DFT results

formula & symmetry & case & theory & remark & energy of substitution [eV] \\
\hline
nitratine (sodium nitrate) & R-3c & Si on the N site, substituted fraction x = 1/6 & SevenNet-0 (machine-learned potential) & - & -4.0 \\
CuAg3Cl4 & P-43m & Zn on the Cu site, substituted fraction x = 1/4 & WC & doubtful: it includes the strain energy of another functional's geometry & -0.1 \\